Calculated properties

Calculations on the formation of the Fe(CO)⁺/NO⁻ ion pair in electron collisions with free Fe(CO)(NO) molecules with r2SCAN-D4//ωB97X-D3(BJ) (remark: not checked against measurements) yield a thermochemical threshold energy at 0 K of 9.55 eV. With r2SCAN-D4//ωB97X-D3(BJ), we obtain for the gas-phase dissociative ionization e⁻ + nPrSH → nPr + SH⁺ + 2 e⁻ (parent molecule: 1-propanethiol) (remark: not checked against measurements) a thermochemical threshold energy at 0 K of 13.27 eV. With CCSD(T)//ωB97X-D3(BJ), we obtain for the reaction ReO3F(g) + e⁻ → ReO3⁺(g) + F⁻(g) + e⁻ (remark: not checked against measurements; some of this molecule's thresholds have a large triples correction) a thermochemical threshold energy at 0 K of 12.44 eV. With r2SCAN-D4//ωB97X-D3(BJ), we obtain for gas-phase InCl(NH2)⁺ production via e⁻ + InCl(NH2)2 → InCl(NH2)⁺ + NH2 + 2e⁻ (remark: not checked against measurements) a thermochemical threshold energy at 0 K of 10.27 eV. Calculations on the gas-phase ion-pair formation e⁻ + PCl2(OEt) → PCl2⁻ + OEt⁺ (rearranged) + e⁻ with PBE0-D3(BJ)//ωB97X-D3(BJ) (remark: not checked against measurements) yield a thermochemical threshold energy at 0 K of 8.43 eV. Calculations on the gas-phase dissociative ionization e⁻ + Si(OMe)2(OtBu) → Si(OMe)(OtBu) + OCH3⁺ (rearranged) + 2 e⁻ with ωB97M-V//ωB97X-D3(BJ) (remark: not checked against measurements) yield a thermochemical threshold energy at 0 K of 9.82 eV. Calculations on the gas-phase dissociative ionization e⁻ + MoCl3(PMe3) → MoCl3 + PMe3⁺ + 2 e⁻ with ωB97M-V//ωB97X-D3(BJ) (remark: not checked against measurements; a ground state's spin is unsure) yield a thermochemical threshold energy at 0 K of 9.24 eV. Calculations on the gas-phase ion-pair formation e⁻ + MoO2ClI → MoO2Cl⁺ + I⁻ + e⁻ with CCSD(T)//ωB97X-D3(BJ) (remark: not checked against measurements; some of this molecule's thresholds have a large triples correction) yield a thermochemical threshold energy at 0 K of 9.20 eV. With ωB97M-V//ωB97X-D3(BJ), we obtain for the gas-phase ion-pair formation e⁻ + Zr(OtBu)2 → Zr(OtBu)⁺ + OtBu⁻ + e⁻ (remark: not checked against measurements; spin-contaminated) a thermochemical threshold energy at 0 K of 9.09 eV. With ωB97M-V//ωB97X-D3(BJ), we obtain for the gas-phase dissociative ionization e⁻ + Zr(MeCp)2Me → Zr(MeCp)2 + CH3⁺ + 2 e⁻ (remark: not checked against measurements) a thermochemical threshold energy at 0 K of 12.76 eV. Calculations on the gas-phase electron-impact dissociative ionization e + TiCl2Br → TiClBr⁺ + Cl + 2e with B2GP-PLYP-D3(BJ)//ωB97X-D3(BJ) (remark: not checked against measurements) yield a thermochemical threshold energy at 0 K of 12.49 eV. Calculations on the gas-phase dissociative ionization e⁻ + CoCp(CO)(NH3) → Co(CO)(NH3) + Cp⁺ + 2 e⁻ with r2SCAN-D4//ωB97X-D3(BJ) (remark: not checked against measurements; the double hybrid and the other functionals disagree; a ground state's spin is unsure) yield a thermochemical threshold energy at 0 K of 10.90 eV. Calculations on the gas-phase dissociative ionization e⁻ + BiH → Bi⁺ + H + 2 e⁻ with B2GP-PLYP-D3(BJ)//ωB97X-D3(BJ) (remark: not checked against measurements; an atom's spin-orbit lowering may be too small) yield a thermochemical threshold energy at 0 K of 9.35 eV. Calculations on the gas-phase dissociative electron attachment e⁻ + MoMeF5 → MoMeF4 + F⁻ with PBE0-D3(BJ)//ωB97X-D3(BJ) (remark: not checked against measurements) yield a thermochemical threshold energy at 0 K of -0.09 eV. Calculations on the reaction WCl3Br2(g) + e⁻ → WCl2Br2⁺(g) + Cl⁻(g) + e⁻ with ωB97M-V//ωB97X-D3(BJ) (remark: not checked against measurements) yield a thermochemical threshold energy at 0 K of 7.11 eV. With PBE0-D3(BJ)//ωB97X-D3(BJ), we obtain for gas-phase Ni(PH3)⁺ production via e⁻ + Ni(CO)(PH3) → Ni(PH3)⁺ + CO + 2e⁻ (remark: not checked against measurements) a thermochemical threshold energy at 0 K of 8.23 eV. With CCSD(T)//ωB97X-D3(BJ), we obtain for electron-attachment-induced NH2 loss from gas-phase WF2(NH2) giving WF2⁻ (remark: not checked against measurements; a ground state's spin is unsure) a thermochemical threshold energy at 0 K of 2.72 eV. Calculations on the gas-phase dissociative ionization e⁻ + CNMe → CH2NC⁺ + H + 2 e⁻ (parent molecule: methyl isocyanide) with ωB97M-V//ωB97X-D3(BJ) yield a thermochemical threshold energy at 0 K of 13.32 eV. Calculations on gas-phase negative ion formation via e⁻ + SiFBr2 → SiBr2 + F⁻ with r2SCAN-D4//ωB97X-D3(BJ) (remark: not checked against measurements) yield a thermochemical threshold energy at 0 K of 1.59 eV. Calculations on the gas-phase ion-pair formation e⁻ + Sn(NMe2)2 → Sn(NMe2)⁺ + NMe2⁻ + e⁻ with B2GP-PLYP-D3(BJ)//ωB97X-D3(BJ) (remark: not checked against measurements) yield a thermochemical threshold energy at 0 K of 8.35 eV. Calculations on the gas-phase dissociative electron attachment e⁻ + TaOCl3 → TaOCl2⁻ + Cl with r2SCAN-D4//ωB97X-D3(BJ) (remark: not checked against measurements) yield a thermochemical threshold energy at 0 K of 3.23 eV. Calculations on the gas-phase dissociative ionization e⁻ + RhMe(CO)2 → RhMe(CO)⁺ + CO + 2 e⁻ with r2SCAN-D4//ωB97X-D3(BJ) (remark: not checked against measurements) yield a thermochemical threshold energy at 0 K of 9.64 eV. With ωB97M-V//ωB97X-D3(BJ), we obtain for the gas-phase dissociative ionization e⁻ + InCl(OMe) → In(OMe) + Cl⁺ + 2 e⁻ (remark: not checked against measurements) a thermochemical threshold energy at 0 K of 15.00 eV. With ωB97M-V//ωB97X-D3(BJ), we obtain for H⁻ formation from gas-phase NiH by electron attachment with loss of atomic Ni (remark: not checked against measurements; the double hybrid and the other functionals disagree) a thermochemical threshold energy at 0 K of 2.20 eV.